First-principles data

r2SCAN predicts that monoclinic RuTiSrO6 (space group P2) has a formation energy of -2.28 eV/atom.
r²SCAN+U gives tetragonal Cu3AgK4F12 (space group I4/mmm) a formation energy of -2.31 eV/atom.
r²SCAN+rVV10 gives orthorhombic ThSr2S4 (space group Pbam) a quadrupole coupling size (Th) of 1746 MHz and a highest NQR line (Th) of 493 MHz.
r2SCAN gives PdInSn3 (space group C2/m) a volume of 24.6 Å³/atom.
r2SCAN gives monoclinic KMg3PdAs3O12 (space group C2/c) a formation energy of -1.96 eV/atom.
r2SCAN gives tetragonal RhCoFe4Si2 (space group P-4m2) a mean Bader basin volume (Fe) of 10.3 Å³, a mean Bader basin volume (Co) of 11.2 Å³, a mean Bader basin volume (Rh) of 15.5 Å³ and a mean Bader basin volume (Si) of 11.6 Å³.
r2SCAN predicts that BaPt3Ge2 (space group C2/m) has a formation energy of -0.70 eV/atom.
r2SCAN predicts that tetragonal PdSrGeSi2 (space group I4mm) has a formation energy of -0.53 eV/atom.
r²SCAN+rVV10 predicts that hexagonal Mo6BaTe3S3 (space group P-6) has an interband ε2 (3 eV) of 14 and an interband ε2 (5 eV) of 11.
r²SCAN+rVV10 predicts that NiH4I2O10·6H2O (space group P21/c) has an other spins edge below the valence band top of 0.28 eV and an other spins edge above the conduction band bottom of 0.00 eV.
r2SCAN gives tetragonal CrMo2W (space group P4mm) an interband ε2 (3 eV) of 23 and an interband ε2 (5 eV) of 19.
r2SCAN predicts that orthorhombic NiSrAs2 (space group Cmcm) has a field gradient Vzz (Sr) of -0.58 ×10²¹ V/m², a field gradient's asymmetry (Sr) of 0.03, a quadrupole coupling size (Sr) of 4.26 MHz, a highest NQR line (Sr) of 0.710 MHz, a field gradient Vzz (Ni) of 1.81 ×10²¹ V/m² and a field gradient's asymmetry (Ni) of 0.15.
r2SCAN gives cubic Al3Zn (space group Pm-3m) an interband ε2 (0.5 eV) of 77, an interband ε2 (0.75 eV) of 65, an interband ε2 (1 eV) of 24, an interband ε2 (1.25 eV) of 14, an interband ε2 (1.5 eV) of 13 and an interband ε2 (2 eV) of 38.
r²SCAN+rVV10 gives Am4O3Br4 (space group Pmm2) a mean Bader charge (Am) of 1.73 e, a mean Bader charge (O) of -1.33 e and a mean Bader charge (Br) of -0.73 e.
r²SCAN+rVV10 predicts that orthorhombic TaTlSe3 (space group Pnma) has an electron density of states mass of 1.4 m_e, an effective density of conduction states at 300 K of 4e+19 per cm³, a distance to the next conduction band of 0.00 eV, a hole mass of 1.5 m_e, a hole density of states mass of 2.6 m_e and an effective density of valence states at 300 K of 1.1e+20 per cm³.
r2SCAN gives MgCr5S8 (space group I-4m2) a hole mass (in the ab plane) of 1.8 m_e and a hole mass (along c) of 4.8 m_e.
r2SCAN predicts that rhombohedral VTa12 (space group R-3m) has a resistivity times mean free path along worst axis of 21.4 ×10⁻¹⁶ Ω m².
r²SCAN + spin-orbit coupling predicts that Re2O5(SO4)2 (space group Pba2) has a valence spin splitting of 6 meV, a conduction spin splitting of 63 meV and a conduction spin splitting coefficient α of 0.34 eV Å.
r2SCAN predicts that tetragonal PdIrZr6 (space group I4/mmm) has a reflectance (450 nm) of 54 %, a reflectance (550 nm) of 61 %, a reflectance (633 nm) of 65 % and a reflectance (650 nm) of 65 %.
r2SCAN predicts that tetragonal Zn5Zr4Y (space group P4/mmm) has a unscreened plasma energy of free electrons of 2.20 eV, a least unscreened plasma energy over polarisations of 1.50 eV, a lowest plasmon of 14.68 eV, a sunlight absorbed by an opaque piece of 46 %, a daylight through a 10 nm film of 19 % and a width of hyperbolic range of 0.00 eV.
r2SCAN gives ZrRuRhPt (space group Pmmm) a width of hyperbolic range of 0.00 eV and a mean interband ε2 from 800 to 2500 nm of 39.
r²SCAN+rVV10 predicts that monoclinic C11H15Cl2NO2 (space group P2_1) has an electron density of states mass of 6.5 m_e, an effective density of conduction states at 300 K of 4.2e+20 per cm³, a distance to the next conduction band of 0.13 eV, a hole mass of 14 m_e, a hole density of states mass of 8.5 m_e and an effective density of valence states at 300 K of 6.3e+20 per cm³.
r²SCAN+rVV10 shifted to the HSE06 gap predicts that C5H5AgClN5O4 (space group P-1) has a refractive index at long wavelengths of 1.81, an electronic permittivity of 3.27, a refractive index at 589 nm of 1.85, a birefringence at long wavelengths of 0.363, a birefringence at 589 nm of 0.412 and a Abbe number of 25.
r2SCAN gives tetragonal AuTaZr (space group P4/nmm) a mean Bader basin volume (Zr) of 14.6 Å³, a mean Bader basin volume (Ta) of 21.1 Å³ and a mean Bader basin volume (Au) of 22.0 Å³.
r2SCAN predicts that rhombohedral ordered W1.5Mo1.5Al (space group R32) has a plasma frequency of 4.27 eV, a rms Fermi velocity of 4.81 ×10⁵ m/s, a resistivity times mean free path of 13.7 ×10⁻¹⁶ Ω m², a lowest plasma frequency of 4.27 eV, a highest plasma frequency of 4.28 eV and a resistivity times mean free path along best axis of 13.6 ×10⁻¹⁶ Ω m².
r2SCAN gives tetragonal Ca5Si2Bi (space group I4/mcm) a field gradient Vzz (Si) of 4.06 ×10²¹ V/m², a field gradient's asymmetry (Si) of 0.15, a field gradient Vzz (Bi) of 10.0 ×10²¹ V/m², a field gradient's asymmetry (Bi) of 0.00, a quadrupole coupling size (Bi) of 102 MHz and a highest NQR line (Bi) of 17.1 MHz.
r2SCAN predicts that orthorhombic PdNiNb (space group Cmcm) has a resistivity times mean free path along worst axis of 18.6 ×10⁻¹⁶ Ω m².
r2SCAN gives hexagonal Sn2Al3RuLa3 (space group P-62m) an absorption of a small sphere in water (400 to 700 nm) of 10 μm²/μm³ and an absorption of a small sphere in water (700 to 1350 nm) of 4.5 μm²/μm³.
r2SCAN gives monoclinic In2Au4La3 (space group C2/m) a states at the Fermi level of 0.65 per eV per atom.
r2SCAN predicts that YCo6Sn6 (space group Immm) has an electrons per atom (filled shells, Y 4d) of 2.5, a band centre from the Fermi level (filled shells, Y 4d) of -3.22 eV, an electrons per atom (filled shells, Co 3d) of 7.9, a band centre from the Fermi level (filled shells, Co 3d) of -2.24 eV, an electrons per atom (filled shells, Sn 5s) of 1.4 and a band centre from the Fermi level (filled shells, Sn 5s) of -8.15 eV.
r²SCAN+U+rVV10 gives tetragonal VTl2Cl5 (space group P4/mmm) an electron effective mass of 12.00 m_e.
r2SCAN predicts that monoclinic AgY2Ge2 (space group C2/m) has a magnetisation of 0.057 T and a spin polarisation at Fermi level of -37 %.